quadruple perovskite Mn4Cu3TmO12 [Im-3]
functional: r2SCAN+U
manganese electric field gradient (EFG) asymmetry parameter: 0.00
Mn quadrupolar coupling magnitude: 11.4 MHz
highest ν_NQR(Mn): 3.41 MHz
electric field gradient Vzz at O: -7.77 ×10²¹ V/m²
oxygen electric field gradient (EFG) asymmetry parameter: 0.89
O quadrupolar coupling magnitude: 4.81 MHz

Ag2PO4 [P-1]
functional: r²SCAN
volume: 13.5 Å^3/atom

PuCaLi2Cl8 [P-1]
functional: r2SCAN+U
average QTAIM atomic volume of Li: 3.7 Å³
average QTAIM atomic volume of Ca: 13.5 Å³
average QTAIM atomic volume of Pu: 18.1 Å³
average QTAIM atomic volume of Cl: 35.7 Å³

alpha-Al3Ce
functional: r²SCAN
largest magnetic moment from the spin density integrated over an atomic sphere: 0.87 μ_B
measured: ordered moment 0.3 μB (for Ce)